DFT results

With transition-state theory on HSE06-D3(BJ)//r2SCAN+rVV10, we obtain for the reaction O-BMe2* + O3 → O-BMe(OOOMe)* (oxidant's insertion; following O-H* + BMe3 → O-BMe2* + CH4; the grafted B is bonded to one O of the surface) on α-cristobalite SiO2(101) with 4.9 single silanols per nm² (1.63 nm² cell) (remark: not checked against measurements; a barrierless path may exist; a lower path may exist; one determinant describes ozone poorly; other bonds change too) a log10 r (r in s⁻¹ per free site), from the gas phase at 1 Torr and 100 °C of -0.2, a log10 r (r in s⁻¹ per free site), from the gas phase at 1 Torr and 200 °C of 0.2, a log10 r (r in s⁻¹ per free site), from the gas phase at 1 Torr and 300 °C of 0.5, a log10 r (r in s⁻¹ per free site), from the gas phase at 1 Torr and 400 °C of 0.7, a lg(k/s⁻¹), adsorbed state → TS, at 100 °C of 7.5 and a lg(k/s⁻¹), adsorbed state → TS, at 200 °C of 8.2.
With DFT (PBEsol), we obtain for a single Mo adatom at a densely packed step edge of V(110) (remark: the same calculation in r2SCAN+rVV10 missed its lab check on barriers; the adatom is metastable, as it's lower once it enters or rearranges the surface) an upper-terrace surface diffusion activation energy, hop mechanism of 0.227 eV, a migration barrier along the step bottom, by hopping of 0.231 eV, a step-descent barrier by hopping, from the upper step edge of 1.498 eV, an excess energy of the hop-down transition state over the terrace-hop transition state of 1.230 eV, an energy barrier for an adatom at the upper step edge to descend by exchange with a step-edge atom of 0.069 eV and an Ehrlich–Schwoebel barrier for exchange (step-descent saddle energy minus terrace saddle energy) of -0.199 eV.
Calculations on random substitution of molybdenum by magnesium in Mo (space group Im-3m) (concentration of 3.0 per 100 host sites) with DFT (PBEsol) yield a minimum interatomic distance r_min for Mg-Mg pairs of 2.70 Å, a closest Mg···Mo contact of 2.73 Å and a minimum interatomic distance r_min for Mo-Mo pairs of 2.60 Å.
Calculations on AlH2(EtCp) adsorbed on Al-terminated Ni2Al3(10-11) with optB88-vdW//rev-vdW-DF2 (remark: the same calculation in rev-vdW-DF2 missed its lab check; an adsorbate's ring lies on the surface, and has nearly left its metal) yield an adsorption energy (negative values indicate binding) of -2.46 eV and a formation energy w.r.t. Al(s) + CH4(g) + H2(g) of 5.08 eV.
With optB88-vdW//rev-vdW-DF2, we obtain for the reaction CH3CH2OH* → CH3CHOH* + H* on Ru(0001) precovered with 2.5 acac per nm² (1.59 nm² cell, acac: acetylacetonate) (remark: the same calculation in rev-vdW-DF2 missed its lab check on clean surfaces' barriers) an E_a from the adsorbed reactant of 0.94 eV and an activation barrier for the back reaction starting from separately adsorbed products of 0.89 eV.
With RPBE-D3//r2SCAN+rVV10, we obtain for SiH2Cl2 adsorption on SH- and H-covered Ge(100)-2×1, one SH and one H per dimer, all SH on the same side of the row (molecular adsorbate, areal density 0.78 nm⁻²) (remark: not checked against measurements) an E_ads (negative for stable adsorption) of -0.37 eV.
With ωB97X-D3(BJ), we obtain for the gas-phase abstraction Co(EtCp)2 + OH → Co(cyclo[C(CH2CH2)CHCHCHCH])(EtCp) + H2O a first reactant's reacting C–H bond length of 1.10 Å, a Mayer bond order of the first reactant's reacting carbon–hydrogen bond of 0.97, a Hirshfeld partial charge on the Co atom of the first reactant of 0.11 e and a first-reactant Hirshfeld net charge on the reacting C of -0.12 e.
With RPBE on rescaled r2SCAN geometries, we obtain for a free-standing (110) slab, 0.42 nm thick, of OsSi (space group Pm-3m) (at 300 K, for charge transport in the [1-10] direction in a slab of 2 atomic planes) (remark: not checked against measurements) a ballistic Landauer conductance per unit width at μ − E_F = -0.2 eV of 6.32 G₀/nm, a ballistic Landauer conductance per unit width at μ − E_F = -0.1 eV of 6.33 G₀/nm, a ballistic Landauer conductance per unit width at μ − E_F = +0.1 eV of 7.39 G₀/nm and a ballistic Landauer conductance per unit width at μ − E_F = +0.2 eV of 6.95 G₀/nm.
With r2SCAN-D4/SMD//B3LYP-D4, we obtain for the aqueous cleavage of the Si-Sb bond of Si(OH)3-SbH2 (a cluster model of antimony-doped silicon) by F⁻ (3 extra explicit H2O, [etchant] = 1 M, associative pathway) (remark: this method missed its lab check; the change with temperature is unreliable) a log10 of the Eyring rate constant per bond (s⁻¹) at 80 °C and 1 M etchant of 6.0.
With DFT (PBEsol), we obtain for a lone Pt adatom at a square-microfaceted A step on Hf(0001) a step attachment energy at the ascending step edge, relative to the terrace (negative if bound to the step) of -0.564 eV.
With DFT (r2SCAN), we obtain for a Ga atom (bonded to 4 O; to 5 O without the defect; 3.14 Å from the defect) at interstitial H (charge -1; as H on metal; nearest metals Zn at 1.6 Å, In at 2.0 Å, Zn at 2.7 Å, Zn at 2.8 Å and Zn at 3.1 Å) in a-InGaZnO (In:Ga:Zn = 4:2:3) (remark: not checked against measurements; a learned potential made the glass; usually not the lowest form at this charge; includes a lasting rearrangement of the glass; without the cell's charged background, about 0.2 eV higher per unit of positive charge; with the core hole its sign may differ) an initial-state chemical shift of the Ga 1s binding energy from its mean in the defect-free film of 0.18 eV and an initial-state ΔBE(Ga 1s) vs. the same atom without the defect of -0.09 eV.
Calculations on a single W adatom at an A step (with a square microfacet) of Ir(111) with r2SCAN+rVV10 yield a step attachment energy at the ascending step edge, relative to the terrace (negative if bound to the step) of -1.712 eV.
With DFT (r2SCAN), we obtain for an O atom (bonded to 1 In, 2 Ga and 1 Zn; 3.25 Å from the defect) at interstitial H (charge -1; as a hydroxyl; nearest metals Ga at 2.4 Å, Ga at 2.5 Å, In at 2.6 Å, Ga at 2.7 Å and In at 2.9 Å) in a-InGaZnO (In:Ga:Zn = 2:3:1) (remark: such values missed their lab check; a learned potential made the glass; it may ionize in a larger cell; metals trap two of the electrons, and in HSE06 such forms are almost never as stable as charge +1) a ¹⁷O quadrupolar coupling constant C_Q of 1.46 MHz and an EFG tensor asymmetry of 0.53.
With DFT (r2SCAN), we obtain for B bound to the N vacancy in NTa (space group P-62m) (nearest neighbors of B: 5 Ta) a minimum B-Ta distance of 2.13 Å and a distance from B to the nearest ideal N lattice site (vacant) of 0.02 Å.
With LAK on r2SCAN geometries, we obtain for an O atom (bonded to 3 In; 2.21 Å from the defect) at an O vacancy holding one H (charge +1; as H on metal; the missing O was bonded to 3 In; nearest metals In at 2.1 Å, In at 2.2 Å, In at 2.3 Å, In at 3.1 Å and In at 3.2 Å) in non-crystalline In2O3 (remark: such values missed their lab check; a learned potential made the glass) a ¹⁷O quadrupolar coupling constant C_Q of 4.54 MHz.
Calculations on Zn_{Ti} in anatase O2Ti (space group I41/amd) (μ_tot(q = -1) = 1 μB, μ_tot(q = -2) = 0 μB) with DD-r2SCAN + one-dimensional multiphonon theory with HSE06 coupling (remark: one charge is never the lowest (negative U); other routes probably dominate; such values missed their lab check badly, and real capture can be far faster) yield an electron-capture cross section of the -1 charge state at 300 K, direct multiphonon process of 1e-21 cm².
Calculations on the transition state for the gas-phase protolysis reaction SiH2F2 + H2 → SiH3F + HF (via the spin-singlet route) with ωB97X-D3(BJ) yield a length of the breaking Si–F bond of 1.93 Å, a Mayer bond order of the breaking Si–F bond of 0.54, a breaking H–H bond length of 0.97 Å, a breaking H···H Mayer bond order of 0.45, a forming Si–H bond length of 1.68 Å and a BO_Mayer(Si–H) of the forming bond of 0.50.
Calculations on an N atom (in C6H18N3Ti; bonded to 2 C and Ti, and to Ga of the surface) of the adsorbed product of the step O-H* + Ti(NMe2)4 → O-Ti(NMe2)3* + HNMe2 on hydroxylated (010) face of beta-Ga2O3 bearing 5.8 terminal and 5.8 bridging OH groups per square nanometer (θ = 0.73 nm⁻²) with r2SCAN ΔSCF on r2SCAN+rVV10 geometries (remark: its lab check passed, but had no case like this; the product may have lower forms) yield a N 1s binding energy (referenced to the vacuum level of the adsorbate-free surface, calibrated to one measured line) of 402.81 eV.
With PBEsol ΔSCF on r2SCAN+rVV10 geometries, we obtain for a C atom (bonded to 2 H, C and S) of intact adsorbed EtSH on (0001) surface of AlN with three fluorine atoms for every four outermost aluminum atoms (θ = 1.00 nm⁻²) (remark: not checked against measurements; the slab has an unscreened polarization field; a bond of the surface opens) a C 1s XPS binding-energy shift relative to C bonded to 2 H, C and S in gas-phase C2H5SH of 0.25 eV.
Calculations on InN (P63mc) with C on 2.78% of the In sites (8.9×10²⁰ cm⁻³) (periodic array of neutral dopants, at the undoped r2SCAN lattice, lowest competing form, site symmetry 3m) with DFT (r2SCAN) (remark: not checked against measurements) yield an energy relative to the preferred form with site symmetry m of 0.51 eV, an interatomic distance from C averaged over its first nearest neighbors (1NN) of 1.930 Å, a shortest bond length around C of 1.419 Å, a maximum C–ligand bond length of 3.465 Å and a C off-centering distance of 0.61 Å.
With HSE06 on r2SCAN geometries, we obtain for a Ga atom (bonded to 4 O at 1.81 to 1.85 Å) in a-InGaZnO (In:Ga:Zn = 1:4:1) (non-defective cell, melt-quench realization 8) (remark: such values missed their lab check; a learned potential made the glass) a ⁷¹Ga C_Q of 14.4 MHz.
Calculations on the reaction H2O(g) + CH3* → OH* + CH4(g) (exchange with a surface group; the molecule's H atom bonds to the surface group's C atom, and the rest of the molecule stays on the surface) at a surface In atom on InN (10-10) surface, otherwise clean (co-adsorbed H on an adjacent N, slab supercell with 1.61 nm² surface area per side) with r2SCAN+rVV10 (remark: not checked against measurements) yield an energy barrier measured from the adsorbed state of 0.83 eV, a transition-state energy relative to the separated reactants of -0.09 eV and an E_b,rev referenced to the adsorbed products of 0.96 eV.
Calculations on an In atom (bonded to 6 O; 3.66 Å from the defect) at an O vacancy holding one H (charge +1; as H on metal; the missing O was bonded to 2 In and 1 Ga; nearest metals Ga at 1.9 Å, In at 2.1 Å, In at 2.7 Å, In at 3.3 Å and In at 3.5 Å) in amorphous In-Ga oxide (In:Ga = 2:1) with DFT (r2SCAN) (remark: such values missed their lab check, which had only other elements; a learned potential made the glass) yield a quadrupole coupling constant C_Q of ¹¹⁵In of 239 MHz and an EFG tensor asymmetry of 0.85.
With HSE06 on r2SCAN+rVV10 geometries, we obtain for Pca2₁ HfO2 with Al on 6.25% and V on 6.25% of the cation sites (no applied stress, one quasirandom Hf28Al2V2O64 supercell, lowest-energy route found for polarity inversion of 32 f.u., path unconstrained) (remark: not checked against measurements; the path passes a structure below both polar states) a transition-state energy for polarization switching, relative to the initial polar state of 1.6 meV per formula unit.
Calculations on the gas-phase protolysis SiH(N(CH3)2)3 + HBr → SiBr(N(CH3)2)3 + H2 with transition-state theory with Eckart tunneling on ωB97M-V//ωB97X-D3(BJ) (remark: this method missed its lab check on rates) yield a log₁₀ of the second-order rate constant (cm³ molecule⁻¹ s⁻¹) in the infinite-pressure limit at 100 °C of -27.1, a log₁₀ of the second-order rate constant (cm³ molecule⁻¹ s⁻¹) in the infinite-pressure limit at 200 °C of -24.1, a log₁₀ of the second-order rate constant (cm³ molecule⁻¹ s⁻¹) in the infinite-pressure limit at 300 °C of -22.1 and a log₁₀ of the second-order rate constant (cm³ molecule⁻¹ s⁻¹) in the infinite-pressure limit at 400 °C of -20.7.
With r2SCAN+rVV10//rev-vdW-DF2, we obtain for the reaction of adsorbed MoF5 with adsorbed Si to form adsorbed MoF4 and adsorbed SiF on the Si-terminated (110) facet of Mo5Si3 (remark: the same calculation in rev-vdW-DF2 missed its lab check; a much lower path may exist) an activation barrier with respect to the separately adsorbed reactants of 1.54 eV.
With hybrid DFT (HSE06), we obtain for Zr_{Mg} in MgO (charge 0, spin 1, about D4h symmetry, nucleus: Mg with 6 O at 2.10 to 2.13 Å, 3.0 Å from the atom with the most spin, mean of 8 alike) (remark: the isotropic part lacks core polarization) a ²⁵Mg Fermi contact term a_iso of 0.54 MHz and an anisotropic ²⁵Mg hyperfine coupling constant b (A∥ = a + 2b) of -0.20 MHz.
Calculations on lone strontium adatom on suspended monolayer 1H-MoSe2 with one oxygen dopant replacing an Se atom of the upper face (landing site for approach from below) with r2SCAN+rVV10 (remark: this method missed its lab check) yield an out-of-plane position relative to the sheet center plane of -3.96 Å.
With hybrid DFT (HSE06), we obtain for a regular Si-Si bond with added H and OH near the interface of SiO2 on Si0.5Ge0.5(001) strained to Si (at a depth of 1.6 Å in the Si0.5Ge0.5 from interface 1) (remark: one site in one model; its depth differs with its charge) a net spin moment, q = +2 of 0.00 μ_B.
With r2SCAN-D4//ωB97X-D3(BJ), we obtain for electron-impact ion-pair formation from gas-phase Cr(CO)4(OH2) producing Cr(CO)3(OH2)⁻ and CO⁺ (remark: not checked against measurements; a ground state's spin is unsure) a thermodynamic energy threshold E_thr at 0 K of 14.57 eV.
Calculations on Au_{Ga} in AsGa (charge -2, atom: Ga with 4 As at 2.41 to 2.47 Å, 4.0 Å from the defect) with HSE06 ΔSCF on r2SCAN geometries (remark: such values missed their lab check, which had only other elements; one k-point can split like atoms by about 0.3 eV) yield a Ga 2p BE shift vs. pristine crystal of -0.59 eV.
With HSE06-D3(BJ)//r2SCAN+rVV10, we obtain for the etch step (*N)3SiF + HF(g) → (*N)2SiF2 + *NH (HF breaking the Si-N back bond) on a-Si3N4 with 4.3 NH2/nm² and 4.3 NH/nm² (Si center, neighbors before reaction F (1.61 Å), N (1.74 Å), N (1.74 Å) and N (1.75 Å), scission of the 1.75 Å bond, 1.16 nm² cell) (remark: r2SCAN+rVV10 missed its lab check on barriers; a proton is already shared or passed in the adsorbed state; its edge-sharing tetrahedra may be unusually reactive; one patch of a glass that a learned potential made; one site of one small amorphous model; the surface is metastable, as it has a lower form) an activation energy E_a with respect to the adsorbed reactant state of 2.12 eV.